IrCuMg4 (P4/mmm) by DFT (PBEsol) -> electrical resistivity at 300 K 6.4 micro-ohm cm
Li2Ca (Fd-3m, No. 227), on the lattice of CaAl2 by DFT (r2SCAN) -> electrical resistivity at 300 K 24.0 micro-ohm cm